Simulation summary

r²SCAN+rVV10 gives a (100) slab of GaNiV4 (No. 65) (slab thickness = 7.8 Å) an electronic density of states near the Fermi level (within about 0.2 eV) of 0.970 states/eV per atom.
r²SCAN+rVV10 predicts that the (100) surface of CaPtGe (Imm2) (6.5 Å film) has an electronic density of states near the Fermi level (within about 0.2 eV) of 0.427 states/eV per atom.